Calculations on AgAu$_{6}$La$_{2}$ in P$\bar{3}$m1 with r2SCAN yield a field gradient Vzz (Au) of -12.6 ×10²¹ V/m², a field gradient's asymmetry (Au) of 0.01, a quadrupole coupling size (Au) of 167 MHz and a highest NQR line (Au) of 83.6 MHz.
With r2SCAN with spin–orbit coupling, we obtain for rhombohedral RbNdTe2 in R-3m, no. 166 a undoped Seebeck coefficient with scattering by density of states (600 K) of 645 μV/K.
Calculations on CuInTe$_{2}$ (copper indium telluride) in Pmn2$_{1}$ with r2SCAN+rVV10 yield a rms displacement along one axis at 0 K (Cu) of 0.053 Å, a rms displacement along one axis at 0 K (In) of 0.045 Å and a rms displacement along one axis at 0 K (Te) of 0.041 Å.
Calculations on Co$_{2}$Ga$_{3}$RuZr$_{3}$ in P$\bar{6}$2m with r2SCAN yield a Curie Weiss temperature of 73 K, a magnon bandwidth of 347 meV, a fastest magnon speed of 120 km/s and a slowest magnon speed of 69 km/s.
With r2SCAN, we obtain for 197Au Mössbauer spectroscopy of AuNa$_{2}$P in Cmcm a quadrupole splitting (Au) of -5.83 mm/s, a field gradient Vzz (Au) of -53.6 ×10²¹ V/m² and a field gradient's asymmetry (Au) of 0.38.
In the lab, Na (Im-3m) shows a bulk modulus of 6.6 GPa (isothermal). With LAK, we obtain for Na (sodium) in Im$\bar{3}$m a bulk modulus of 8 GPa.
With r2SCAN, we obtain for Ag$_{5}$IrSc$_{6}$ in Immm a field gradient Vzz (Ir) of -6.12 ×10²¹ V/m², a field gradient's asymmetry (Ir) of 0.21, a quadrupole coupling size (Ir) of 121 MHz and a highest NQR line (Ir) of 60.8 MHz.
Calculations on Pb on Bi's site in Bi2W2O9 in Pbcn (in the growth that favours it most) with r2SCAN with HSE06 band edges yield a formation energy with Fermi level in mid gap of 0.75 eV.